Simulation summary

formula, space group, case, functional, remark, result
KH₂N, "P2₁2₁2, orthorhombic", "neutral N interstitial (Nᵢ), 32-atom supercell", r²SCAN, -, maximum host-atom displacement Δr_max 1.002 Å
Cu₂MgZnP₄O₁₄, "C2, monoclinic", -, mBJ, -, max. atomic spin moment m_s 0.855 μ_B
In4AlP3Sb2, I-4m2, -, HSE, -, computed smallest direct gap 0.906 eV
Y-Ir-Ni compound Y₂IrNi, "Fm3̄m, cubic", "(110)-oriented surface, 11.9 Å thin film", mBEEF, -, work function Φ 3.42 eV
Mo-Ag compound Mo₅Ag, "C2/m, monoclinic", "(100)-oriented surface, 7.7 Å thin film", HSE, -, computed band gap E_g 0.00 eV
Au-In compound Au₂In₃, "P3̄m1, trigonal", -, vdW-DF-cx, -, density of states within about 0.4 eV of the Fermi energy 0.373 states/eV per atom
BaSb (barium antimonide), "P6̄2m, hexagonal", "neutral Sb vacancy (V_{Sb}) (site 1 of 2), 36-atom supercell", HSE, -, computed width of the largest electronic gap close to E_F 0.839 eV; computed electronic gap between occupied and empty levels 0.000 eV
HfSnPtS₆ (hafnium tin platinum sulfide), "P312, trigonal", -, HSE, doubtful: it includes the strain energy of another functional's geometry, formation energy per atom -0.82 eV per atom
ThFeH₆ (thorium iron hydride), "R3̄m, rhombohedral", "Lu atom occupying a Th lattice site (Lu_{Th}), site fraction 1/4", TASK, -, total spin moment per cell 1 μ_B; max. atomic spin moment m_s 0.467 μ_B
RbGeO₆I, "P312, trigonal", -, r2SCAN+SOC, -, computed width of the largest electronic gap close to E_F 3.447 eV; computed electronic gap between occupied and empty levels 3.447 eV
La6Co2N, C2/m, "(010) surface, 7.7 Å film", BEEF-vdW, -, work function Φ 2.58 eV
In₇P₂As₂Sb₃, "Cm, monoclinic", -, HSE, -, computed electronic gap between occupied and empty levels 0.000 eV
Zr₆RuTe₂ (zirconium ruthenium telluride), "P31m, trigonal", "Se atom occupying a Te lattice site (Se_{Te}), site fraction 1/6", r²SCAN, -, a-axis lattice constant 7.836 Å; unit-cell edge length c 3.620 Å; ⟨d⟩ from the doped site to its 9 NNs 2.934 Å; relative change in volume per atom -1.356 %
Ta-Ir compound TaIr₇, "Fm3̄m, cubic", "neutral Ta-on-Ir antisite defect (Ta_{Ir}) (next to 10 Ir and 2 Ta), 32-atom supercell", OFR2, -, density of states within about 0.4 eV of the Fermi energy 0.754 states/eV per atom
WAlO₄ (tungsten aluminum oxide), "P2₁/c, monoclinic", "(001)-oriented surface, 10.0 Å thin film", LDA, -, work function Φ 4.30 eV
(110) Hf₂CN surface, "P4/nmm, tetragonal", 9.1 Å thin film, r2SCAN+SOC, doubtful: it includes the strain energy of another functional's geometry, surface energy σ 1.71 J/m2
Ba-Ga compound BaGa, "I4/mmm, tetragonal", "(100)-oriented surface, 11.0 Å thin film", HSE, doubtful: it includes the strain energy of another functional's geometry, surface energy σ 0.64 J/m2
Sc₂HfGe₂ (scandium hafnium germanide), "P4/mbm, tetragonal", "(100)-oriented surface, 10.7 Å thin film", HSEsol, doubtful: it includes the strain energy of another functional's geometry, surface energy σ 2.08 J/m2
Y2ScZr3N6, C2/m, "neutral N vacancy (site 2 of 2), 36-atom cell", r2SCAN+D3(BJ), -, density of states within about 0.4 eV of the Fermi energy 0.237 states/eV per atom
K2IrBr6, Fm-3m, "(111) surface, 17.6 Å film", r2SCAN+SOC, -, density of states within about 0.2 eV of the Fermi energy 0.529 states/eV per atom
Ti-W-Mn compound TiW₂Mn, "F4̄3m, cubic", "(110)-oriented surface, 6.5 Å thin film", r²SCAN, doubtful, density of states within about 0.2 eV of the Fermi energy 1.033 states/eV per atom; spin polarization ratio near the Fermi energy -12.25 %; max. atomic spin moment m_s 3.561 μ_B
UFe₂P₂ (uranium iron phosphide), "P4/nmm, tetragonal", "Mn atom occupying a Fe lattice site (Mn_{Fe}) (4-fold site), 25% Mn doping", GGA-PBEsol, -, a-axis lattice constant 3.895 Å; unit-cell edge length c 8.708 Å; ⟨d⟩ from the doped site to its 4 NNs 2.264 Å; relative change in volume per atom 0.475 %
La-Y-Sn compound La₄YSn₃, "I4/mcm, tetragonal", "(101)-oriented surface, 11.1 Å thin film", r²SCAN, -, average nearest-neighbor distance ⟨d_NN⟩ 3.207 Å; slab thickness between the outermost nuclei 9.737 Å; shortest interatomic distance d_min 3.042 Å
FeSi-type RuSi, P213, "Cr substituting for Ru, 1 in 16", MVS, "doubtful: the moment doesn't fit the electron count, so bands are partly filled on this k-mesh", total spin moment per cell 3.407 μ_B; max. atomic spin moment m_s 2.919 μ_B